S3Ta in C2/m, monoclinic, r2SCAN structure, axes b < c < a | r2SCAN + SOC + Boltzmann transport with a constant relaxation time (remark: the same calculation in r2SCAN missed its lab check on Hall coefficients for a constant mean free path; without dispersion, so weakly bound layers or chains may lie too far apart; the mean Hall coefficient's sign depends on the scattering that is assumed; may not be converged; so anisotropic that a polycrystal's value can lie far from the mean; numerically unsure, as it hardly conducts in one direction) | ordinary Hall effect (OHE) coefficient averaged over orientations at 295 K (weak field, negative for electrons): -0.450 ×10⁻¹⁰ m³/C